First-principles data

At the r2SCAN on HSE06 geometries level, a vacancy of O in α-Al2O3 (space group R-3c) (charge -1, spin 1/2, about C1 symmetry, nucleus: O with 4 Al at 1.82 to 1.97 Å, 1.89 Å from the atom with the most spin) (remark: this charge is never the stable one) shows an e²qQ/h for ¹⁷O of 2.25 MHz and a net spin within the atom's Voronoi cell of 0.044 electrons.